At the DFT-PBEsol level, NiZrF6 (R-3, No. 148) shows a modulus of rigidity (Hill average) of 18.11 GPa, an isotropic Young's modulus in the Voigt–Reuss–Hill (VRH) scheme of 30.66 GPa, an elastic stiffness constant C11 of 34.14 GPa, an elastic stiffness constant C12 of -24.17 GPa, an elastic stiffness constant C13 of 4.92 GPa and an elastic stiffness constant C33 of 56.28 GPa.

According to DFT-r2SCAN, Ir4PdAuZn6 (I4/mmm, No. 139) (-1% uniaxial strain along [001]) has a density of states N(E) averaged over approximately E_F ± 0.4 eV of 0.424 states/eV per atom, a strain energy of 0.627 meV per atom and a uniaxial normal stress (compression negative) of -1.540 GPa.

According to TPSS, Cd4SrO5 (I4/m, No. 87) has a harmonic mean of the directional hole effective masses of 1.281 m₀.

At the DFT (LDA) level, Ni7Ag (Fm-3m) (remark: doubtful) shows a density of states N(E) averaged over approximately E_F ± 0.2 eV of 1.638 states/eV per atom.

According to DFT-r2SCAN, LaCuS2 (Pmma, No. 51) has a cell length a of 5.844 Å, a unit-cell parameter b of 5.806 Å, a cell length c of 5.858 Å, a crystal density of 4.454 g/cm3 and a mean nearest-neighbour (NN) spacing of 2.532 Å. In the lab, LaCuS2 (monoclinic, P21/c) shows a density of 5.29 g/cm³ (single crystal, directly measured density).

At the DFT-r2SCAN level, Ru2Ni (I4/mmm, No. 139) shows a mean atomic volume of 12.6 A^3/atom.

According to DFT-r2SCAN, ZrTaAlC (Cm) has a crystal density of 8.251 g/cm3, a mean nearest-neighbour (NN) spacing of 2.379 Å, a cell length a of 5.510 Å, a unit-cell parameter b of 9.526 Å, a cell length c of 7.389 Å and an angle β between the conventional lattice vectors a and c of 104.3 degrees.

At the PET-OMat-S (machine-learned potential) level, CaPtNiSi2 (I-4m2) shows a mean atomic volume of 16.5 A^3/atom.

At the DFT-r2SCAN level, RbZnP (P-6m2, No. 187) shows a crystal density of 3.858 g/cm3, a mean nearest-neighbour (NN) spacing of 2.768 Å, a cell length a of 4.076 Å, a cell length c of 5.440 Å and a mean distance d_avg of the 12 nearest atoms from the Rb site of 3.597 Å.

At the DFT-r2SCAN level, Cu2Zn4AlSi (P-6m2) (on the lattice of Pt2Zn4AlSi) shows a density of states N(E) averaged over approximately E_F ± 0.2 eV of 0.285 states/eV per atom.

According to DFT-PBEsol, cubic indium oxide (+2.4% biaxial strain in the (001) plane) has a strain energy of 10.81 meV per atom and an average in-plane normal stress (+ tensile, − compressive) of 5.395 GPa.

According to DFT-r2SCAN, NaLaSeS (C2/m, No. 12) has a ΔH_f of -2.08 eV atom⁻¹.